First-principles data

Compound, Symmetry, Theory, Net magnetic moment [μB per atom]
rhombohedral FeTlO₃, #148, r²SCAN, 0.00